DFT results

Co2PtSb (I-4m2); DFT-r2SCAN; maximum atomic magnetic moment μ_max 1.73 μ_B; spontaneous magnetization 0.63 T; absolute value of the spin polarization at EF 17 %; min(E_non-FM) − EFM 33.7 meV per magnetic atom
CdHgMn2 (I4/mmm, No. 139); DFT-r2SCAN; net magnetic moment μ 0.00 μB per atom